{"formula": "Pt2SnTe6", "sg": "P-3m1", "case": "-3% uniaxial strain along [1-100]", "xc": "DFT (LDA)", "density of states within about 0.2 eV of the Fermi level [states/eV per atom]": 0.472}